r2SCAN+rVV10 run on Si(111):H with one H per top Si, etch step (*Si)Ge(OH)3 + H2O(g) → *SiH + Ge(OH)4(g) (H2O breaking the last Ge-Si back bond), 1.15 nm² surface cell finished: length of the Si–H bond formed in the reaction, in the product geometry = 1.50 angstrom